x-calcium orthosilicate (space group P21/c, no. 14); r²SCAN+SOC; r2SCAN gap with SOC: 5.05 eV
tetragonal LiScO2 (lithium scandium oxide) (space group I41/amd, no. 141); r²SCAN+SOC; r2SCAN gap with SOC: 4.52 eV
monoclinic yttrium cadmium fluoride (Y2CdF8) (space group C2/m, no. 12); r²SCAN+SOC; r2SCAN gap with SOC: 6.04 eV
orthorhombic BiLa3O4Se3 (space group Amm2, no. 38); r²SCAN+SOC; r2SCAN gap with SOC: 1.54 eV
monoclinic Na3AlP2O8 (space group C2/m, no. 12); r²SCAN+SOC; r2SCAN gap with SOC: 5.64 eV
monoclinic YSe2Cl2 (space group C2/m, no. 12); r²SCAN+SOC; r2SCAN gap with SOC: 1.05 eV
rhombohedral MgSiB2O6 (space group R-3, no. 148); r²SCAN+SOC; r2SCAN gap with SOC: 6.68 eV
Mg2PoS (space group I-42d); r²SCAN+SOC; r2SCAN gap with SOC: 1.86 eV
monoclinic ordered Ba2.25Ca0.75MoN4 (space group P21, no. 4); r²SCAN+SOC; r2SCAN gap with SOC: 2.38 eV
triclinic C30H28N2O4 (space group P-1, no. 2); r²SCAN+SOC; r2SCAN gap with SOC: 2.76 eV
Sr3Pb(CO3)4 (space group R32); r²SCAN+SOC; r2SCAN gap with SOC: 3.77 eV
orthorhombic Ag4O2N2S (space group Pna21, no. 33); r²SCAN+SOC; r2SCAN gap with SOC: 1.01 eV